Simulation summary

10H-SiC (P3m1), Mg_i center
functional: the study of a defect (r2SCAN, against HSE06's band edges)
defect formation enthalpy at mid-gap E_F under the growth conditions most favourable to the defect: 4.83 eV
interstitial E_f at E_F = E_g/2 (elemental chemical potential): 4.83 eV

tetraboron carbide (Cm), manganese-on-carbon substitution
functional: the study of a defect (r2SCAN, against HSE06's band edges)
defect formation enthalpy at mid-gap E_F under the growth conditions most favourable to the defect: 3.66 eV

AgHg2BS4 (Pmn2_1), Li_Hg center
functional: the study of a defect (r2SCAN, against HSE06's band edges)
defect formation enthalpy at mid-gap E_F under the growth conditions most favourable to the defect: 0.11 eV
formation energy of the defect on its preferred site (Fermi level at midgap, most favourable chemical potentials): 0.11 eV

Al2BiP (I-42d), Mg_i center
functional: the study of a defect (r2SCAN+rVV10, against HSE06's band edges)
defect formation enthalpy at mid-gap E_F under the growth conditions most favourable to the defect: 1.64 eV
interstitial E_f at E_F = E_g/2 (elemental chemical potential): 1.12 eV

InS (I4/mmm), N_i center
functional: the study of a defect (r2SCAN, against HSE06's band edges)
defect formation enthalpy at mid-gap E_F under the growth conditions most favourable to the defect: 3.18 eV
interstitial E_f at E_F = E_g/2 (elemental chemical potential): 2.15 eV

Ga3AlP4 (I-42m), Co_Al center
functional: the study of a defect (r2SCAN, against HSE06's band edges)
defect formation enthalpy at mid-gap E_F under the growth conditions most favourable to the defect: 1.16 eV

Ag2CdSiTeSe3 (Cm), interstitial N
functional: the study of a defect (r2SCAN+rVV10, against HSE06's band edges)
defect formation enthalpy at mid-gap E_F under the growth conditions most favourable to the defect: 3.30 eV
interstitial E_f at E_F = E_g/2 (elemental chemical potential): 1.72 eV

tetragonal LaVO4 (I4_1/amd), Rh_V center
functional: the study of a defect (r2SCAN, against HSE06's band edges)
defect formation enthalpy at mid-gap E_F under the growth conditions most favourable to the defect: 2.27 eV